r2SCAN with HSE06 band edges run on Mg5Ga2 on AlN(0001) (remark: this method failed its lab check) finished: Schottky barrier height for electrons = 2.35 eV, Schottky barrier height for holes = 3.26 eV
r2SCAN with hybrid band edges run on amorphous Hf2Y2O7–GaN interface (remark: a learned potential made the glass; this method failed a lab check: barrier for electrons) finished: CBO (Hf2Y2O7 minus GaN) = 1.725 eV
r2SCAN+rVV10 with HSE06 band edges run on Co(0001) bonded to TiO2(101) (rutile structure) finished: Schottky barrier height for electrons = 0.48 eV
r2SCAN+rVV10 with HSE06 band edges run on Fm-3m Co2MnGe(110)/P-4m2 Si3Ge(112) [diamond structure (110)] (remark: this method failed a lab check: a barrier's change between two metals on one substrate) finished: Schottky barrier height for electrons = 0.33 eV, Schottky barrier height for holes = 0.50 eV